{"compound": "a Ga vacancy near the interface of pseudomorphic In0.5Ga0.5As on InP(001)", "system": "2.3 Å into the In0.5Ga0.5As from interface 1, at a site bonded to 4 As", "method": "HSE06 hybrid DFT", "remark": "one site in one model; one charge is only metastable; the defect moves or rebonds away from this site; not converged with the cell's size; this method missed its lab check; includes rebonding", "vertical transition level relative to the valence band maximum of In0.5Ga0.5As, q = +2 → +1 [eV]": 0.10, "relaxation energy after the vertical transition from charge +2 to +1 [eV]": 0.64, "offset ΔQ of the potential energy minima in the configuration coordinate diagram, +2/+1 [amu^½ Å]": 33.4}
{"compound": "O-vacancy defect close to the Al2O3-on-In0.5Ga0.5As(001) interface (In0.5Ga0.5As termination: As)", "system": "a-Al2O3 region, 1.8 Å from interface 1 (top face of As-terminated In0.5Ga0.5As(001) facing Al2O3), 4-fold coordinated to Al", "method": "HSE06 hybrid DFT", "remark": "one site in one model; one charge is only metastable; the glass itself may hold the carrier; this method missed its lab check; includes rebonding", "vertical transition level relative to the valence band maximum of In0.5Ga0.5As, q = -1 → 0 [eV]": -0.15, "relaxation energy after the vertical transition from charge -1 to 0 [eV]": 1.38, "offset ΔQ of the potential energy minima in the configuration coordinate diagram, 0/-1 [amu^½ Å]": 9.1}
{"compound": "an As vacancy near the interface of pseudomorphic In0.5Al0.5As on In0.5Ga0.5As(001)", "system": "2.2 Å into the In0.5Al0.5As from interface 1, at a site bonded to 2 Al + 2 In", "method": "HSE06 hybrid DFT", "remark": "one site in one model; one charge is only metastable; this method missed its lab check; includes rebonding", "vertical transition level relative to the valence band maximum of In0.5Ga0.5As, q = 0 → -1 [eV]": 1.14, "relaxation energy after the vertical transition from charge 0 to -1 [eV]": 0.48, "vertical transition level relative to the valence band maximum of In0.5Ga0.5As, q = -1 → 0 [eV]": 0.13, "relaxation energy after the vertical transition from charge -1 to 0 [eV]": 0.53, "offset ΔQ of the potential energy minima in the configuration coordinate diagram, 0/-1 [amu^½ Å]": 11.5}